| crystal | symmetry | system | theory | remark | surface energy σ [J/m2] |
|---|---|---|---|---|---|
| Ga3VO7 | C2 | (001) surface | r2SCAN | - | 1.09 |
| orthorhombic YMnScS4(211) | Imma | - | r2SCAN | - | 0.75 |
| Mn3Co | P42/mnm | (001) surface | r2SCAN | - | 1.96 |
| orthorhombic IrGe(001) | Pnma | - | r2SCAN | - | 1.61 |
| tetragonal BaTi2Bi2(104) | I4/mmm | - | r2SCAN | - | 0.67 |
| tetragonal YMn2GaGe(001) | I4mm | - | r2SCAN | - | 1.64 |
| trigonal Y2SiI2(0001) | P-3m1 | - | r2SCAN | - | 0.02 |
| trigonal ZrTi3C2(0001) | P-3m1 | - | r2SCAN | - | 1.47 |
| Li6SbH2I | Fm-3m | (111) surface | r2SCAN+rVV10 | - | 0.51 |
| PtHg | P6/mmm | (0001) surface | r2SCAN | - | 0.90 |
| tetragonal LiBH4(130) | P42/n | - | r2SCAN | - | 0.15 |
| triclinic Cs8CrO5(N3)3F(1-11) | P1 | without spin polarization | r2SCAN+rVV10 | perhaps lowered by a distortion | 0.32 |
| tetragonal VRu3Ge2(001) | P4/nmm | - | r2SCAN | - | 1.16 |
| monoclinic Cs3Ag3Bi2(40-1) | C2/m | - | r2SCAN | perhaps lowered by a distortion | 0.26 |
| rhombohedral ThZr2Fe9(10-14) | R-3m | - | r2SCAN | - | 2.32 |
| HfTi2Cr3Ge3 | Amm2 | (140) surface | PBEsol | - | 2.21 |
| Sc3HfIrPt3BiSb3 | R3m | (02-21) surface | r2SCAN | may be polar | 1.52 |
| NaBa2B17C | Cm | (001) surface | r2SCAN | may be polar | 1.77 |
| monoclinic Sr2O(O3) | Cm | (10-1) face | r2SCAN | - | 0.40 |
| hexagonal Y2ZrBi2Se(11-20) | P63/mmc | - | r2SCAN | - | 0.85 |
| wurtzite-derived MnGeN2(110) | - | - | r2SCAN | - | 1.67 |
| ScZr2O3 | P-62m | (11-22) surface | r2SCAN | - | 1.50 |
| Nb6Mn6ZnGaSi4 | C2/m | (100) surface | r2SCAN | - | 2.19 |
| ScSnO2 | R-3m | (01-18) surface | r2SCAN | - | 0.73 |
| monoclinic Co6Al19(100) | C2/m | without spin polarization | r2SCAN | - | 1.39 |
| tetragonal Cs12Ag2S5(001) | I4/mmm | - | r2SCAN | - | 0.28 |
| Pt2Al3Si | R3m | (0001) surface | r2SCAN | - | 1.18 |
| Sr2DyOsO6 | C2/m | (100) surface | r2SCAN | - | 1.26 |
| Pt2Cd2In3 | Cmc21 | (041) surface | r2SCAN | - | 0.79 |
| cubic Rh7IrAl8(210) | Pm-3m | - | r2SCAN | - | 2.39 |
| orthorhombic Ti2VAl(110) | Cmcm | - | r2SCAN | - | 2.07 |
| Na6Cd2O2(O2)3 | R3m | (11-20) surface | r2SCAN+rVV10 | - | 1.00 |